{"compound": "Mg5ZrAg4In2", "space_group": "P4/mmm", "method": "DFT (r2SCAN)", "density [g/cm³]": 6.26, "energy above competing phases [meV/atom]": 33, "cohesive energy [eV/atom]": 2.78, "states at Fermi level [per eV per atom]": 0.30}
{"compound": "K2PdP2", "space_group": "Cmcm", "method": "r2SCAN+rVV10", "computed band gap [eV]": 1.09}